DFT results

Formula	Space group	Case	Functional	Energy relative to the unstrained cell [meV/atom]	Mean in-plane stress, positive in tension [GPa]
Mg7S2Se3Te2	No. 160	+2% (0001) biaxial strain, out-of-plane dimension fixed	MACE-MPA-0 (machine-learned potential)	7.327	2.019